DFT results

compound, case, functional, remark, oxygen–silicon bond length [Å], O–Hf(ads) bond length [Å]
OH-terminated α-cristobalite SiO2(101) bearing 4.9 single Si–OH groups per square nanometer, "surface O atom (bonded to Si, and to Hf of the adsorbate; level with the adsorbate-free surface's top heavy atom) beside the adsorbed product of the step O-Hf(MeCp)2(OMe)* + O3 → O-Hf(MeCp)(OMe)(MeCpO3)* (earlier: Hf(MeCp)2Me(OMe) binds at O-H and loses Me as CH4), areal coverage of 0.61 per square nanometer", r2SCAN+rVV10, the product may have lower forms, 1.60, 1.96